Simulation summary

GaAl₁₁ (space group P6/mmm, hexagonal) was studied in r2SCAN, where its mean Ga Bader volume equals 19.6 Å³ and its mean Al Bader volume equals 16.3 Å³.

Hf₂Rh₂In (space group P4/mbm, tetragonal) was studied in r2SCAN, where its formation energy per atom equals -0.78 eV/atom.

Mg16AgZn12 (space group Cm) was studied in r2SCAN, where its average net Bader charge per Mg atom equals 1.43 e, its average net Bader charge per Ag atom equals -2.01 e and its average net Bader charge per Zn atom equals -1.73 e.

Cs₄Rb₃AgCl₈ (space group C2/m, monoclinic) was studied in r2SCAN+rVV10, where its d_NN(Ag–Cl) equals 2.88 Å, its d_NN(Rb–Cl) equals 3.21 Å and its d_NN(Cs–Cl) equals 3.37 Å.

Within r2SCAN, Au₆Sn₂Sb (space group C2/m, monoclinic) is found to have a Sb 5s electron count per atom (filled states) of 1.9, a Sb 5s-band center vs. E_F (occupied states) of -9.48 eV, a Sb 5p electron count per atom (filled states) of 3.4 and a Sb 5p-band center vs. E_F (occupied states) of -4.22 eV.

Within r2SCAN, Ca₂Cu₄Zn₃Al (space group P4̄m2, tetragonal) is found to have a zz component of the Ca electric-field-gradient tensor in its principal axis system of 0.94 ×10²¹ V/m², a calcium electric field gradient (EFG) asymmetry parameter of 0.09, a Ca NQCC (absolute value) of 0.923 MHz, a highest-frequency Ca NQR line of 0.198 MHz, a zz component of the Al electric-field-gradient tensor in its principal axis system of -1.33 ×10²¹ V/m² and an aluminum electric field gradient (EFG) asymmetry parameter of 0.00.

RuPSe (space group P2₁/c, monoclinic) was studied in HSE06, where its theoretical lowest direct bandgap equals 1.49 eV and its theoretical band gap including spin-orbit coupling equals 0.83 eV.

Within r2SCAN, γ2′-AuCd is found to have a wavelength of the dip in R(λ) of 690 nm and a reflectance at the dip minimum of 78 %.

AcNiReO₆ (space group P312, trigonal) was studied in r2SCAN+U, where its total magnetic moment per atom equals 0.22 μ_B/atom.

Within r2SCAN, Ru₂ZrGa (space group P4/mmm, tetragonal) is found to have a mean Ru Bader volume of 18.1 Å³, a mean Zr Bader volume of 11.9 Å³ and a mean Ga Bader volume of 12.9 Å³.

Within r2SCAN+U+rVV10 shifted to the HSE06 gap, CoC₂O₄·2H₂O (space group C2/c, monoclinic) is found to have a refractive index at 589 nm in a direction 3° from the a axis of 1.52, a RI at 589 nm (close to the ab-plane normal) of 1.64 and a refractive index n_b at 589 nm of 1.82.

Within r2SCAN+rVV10, CaNTe (space group P2₁/c, monoclinic) is found to have an electron DOS mass m_de of 1.5 m0, a 300 K effective density of conduction-band states N_C of 4.4e+19 cm⁻³, a gap to the next-higher conduction band of 0.17 eV, a hole effective mass m_h* of 0.54 m0, a density-of-states mass m_d* for holes of 0.80 m0 and an effective density of states in the valence band at 300 K of 1.8e+19 cm⁻³.

Within r2SCAN, Ir₂ZnSn₂ (space group Immm, orthorhombic) is found to have a mean Ir Bader volume of 20.6 Å³, a mean Zn Bader volume of 12.0 Å³ and a mean Sn Bader volume of 17.6 Å³.

Within r2SCAN+rVV10, La8GeSb5 (space group I-4) is found to have a volume per atom of 31.9 Å^3/atom.

U₃O₈(OH)₂ (space group P1̄, triclinic) was studied in r2SCAN, where its stiffness coefficient c45 equals -6.0 GPa, its stiffness coefficient c46 equals 0.3 GPa and its stiffness coefficient c56 equals -20.5 GPa.

Tl₂BaO₂ (space group R3̄m, rhombohedral) was studied in HSE06, where its theoretical lowest direct bandgap equals 2.58 eV, its theoretical band gap including spin-orbit coupling equals 2.27 eV and its theoretical SOC-corrected minimum direct gap equals 2.49 eV.

Within r2SCAN shifted to the HSE06 gap+SOC, NaLaPo₂ (space group R3̄m, rhombohedral) is found to have a theoretical absorption threshold measured from the band-gap energy of 0.93 eV, a photon energy hν at the 10 per micron onset of direct absorption of 2.08 eV, an α_dir(589 nm) of 12 per μm and a η_max of an ideal 0.5 μm thick solar cell (direct transitions only) of 10.0 %.

Within r2SCAN+U, Ni₅HfO₄(BO₃)₂ (space group Pnma, orthorhombic) is found to have a largest spin magnetic moment in an atom-centered sphere of 1.70 Bohr magnetons, a splitting between spin-up and spin-down bands averaged over the top 1 eV of filled states of 0.008 eV, a mean spin splitting ⟨ΔE_s⟩ of the empty bands (lowest 1 eV) of 0.002 eV and a relative energy of the lowest-lying non-altermagnetic spin structure (lowest altermagnet taken as zero) of 1.1 meV per magnetic atom.

Within r2SCAN+rVV10, KCeMnTe3 (space group Cmcm) is found to have an electron DOS mass m_de of 19 m0, a 300 K effective density of conduction-band states N_C of 2.1e+21 cm⁻³, a spacing of the two lowest conduction bands in the spin channel of the CBM of 0.00 eV, a density-of-states mass m_d* for holes of 28 m0, an effective density of states in the valence band at 300 K of 3.7e+21 cm⁻³ and a ΔE to next VB (same spin) of 0.00 eV.

Within r2SCAN+U, Ba₂NpMoO₆ (space group I4/m, tetragonal) is found to have an average net Bader charge per Ba atom of 1.58 e, an average net Bader charge per Np atom of 2.60 e, an average net Bader charge per Mo atom of 2.01 e and an average net Bader charge per O atom of -1.30 e.

Within r2SCAN, Mn3ZnN (space group P21/m) is found to have a formation energy per atom of -0.33 eV/atom.

Within r2SCAN+rVV10, TlHgBr₂F (space group P2₁/m, monoclinic) is found to have a m_h* (5° from c) of 1.5 m0, a hole eff. mass (b direction) of 2.3 m0 and a m_h* (5° from a*) of 4.7 m0.

ScTi3S6 (space group P-1) was studied in HSE06, where its largest sphere-integrated Ti moment magnitude equals 0.74 Bohr magnetons.

TiW (space group Pmmn, orthorhombic) was studied in r2SCAN, where its stiffness coefficient c44 equals 69.9 GPa, its stiffness coefficient c55 equals 85.0 GPa and its stiffness coefficient c66 equals 62.1 GPa.